At the PBEsol level, InB4PSb3As [P1] shows a directionally averaged hole effective mass (harmonic mean) of 0.220 mₑ, a Hill shear modulus of 73.16 GPa, a polycrystalline Young's modulus (Hill) of 176.2 GPa, a maximum zone-centre phonon frequency ω_max of the modelled cell of 654.9 cm⁻¹, an enthalpy of mixing ΔH_mix from the I-4 end members InB4PSb4 and InB4PAs4 of 15.55 meV/atom and a polycrystalline Poisson's ratio ν (Hill average) of 0.204.
According to HISS, GaIn3AsSb3 [R3m] (remark: doubtful: the gap is so narrow that the bands may be inverted) has a directionally averaged hole effective mass (harmonic mean) of 0.071 mₑ.
At the MS0 level, Bi2MgS6 [C2/m] (remark: doubtful) shows a directionally averaged hole effective mass (harmonic mean) of 1.403 mₑ.
According to LDA, Hg3CdH4Br4 [P1] (remark: doubtful) has a directionally averaged hole effective mass (harmonic mean) of 4.415 mₑ.
At the PBEsol level, Sr3PBr3 [Pm-3m] shows a directionally averaged hole effective mass (harmonic mean) of 0.370 mₑ, a Hill shear modulus of 21.13 GPa, a polycrystalline Young's modulus (Hill) of 52.59 GPa, a C11 of 84.84 GPa and a C12 of 9.10 GPa.
At the HSE06 level, CdBaO2 [P3121] (remark: doubtful) shows a directionally averaged hole effective mass (harmonic mean) of 4.004 mₑ.
According to PBEsol, Cs2LiSb [F-43m] has a directionally averaged hole effective mass (harmonic mean) of 0.698 mₑ.
At the MN15-L level, KAuH3 [I4/mmm] shows a directionally averaged hole effective mass (harmonic mean) of 0.354 mₑ.
At the r2SCAN+D3(BJ) level, ScAl3O6 [R-3] (remark: doubtful) shows a directionally averaged hole effective mass (harmonic mean) of 3.627 mₑ.
According to WC, AuLaO [P4/nmm] (remark: doubtful: the gap is so narrow that the bands may be inverted) has a directionally averaged hole effective mass (harmonic mean) of 0.482 mₑ.
At the LDA level, RhAg2CsF6 [R-3] (remark: doubtful) shows a directionally averaged hole effective mass (harmonic mean) of 8.096 mₑ.
According to PBEsol, SrSe3 [Pc] has a directionally averaged hole effective mass (harmonic mean) of 0.134 mₑ, a Hill shear modulus of 12.75 GPa, a polycrystalline Young's modulus (Hill) of 33.97 GPa, a polycrystalline Poisson's ratio ν (Hill average) of 0.332 and an aggregate compressional wave velocity VP of 3.205 km/s.